Within DFT-PBE, hexagonal chromium monohydride is found to have an aggregate shear modulus of 160 GPa, an orientation-averaged Young's modulus of 395 GPa, an isotropic Poisson's ratio of 0.236, a c11 of 434 GPa, a c12 of 167 GPa and a c13 of 142 GPa.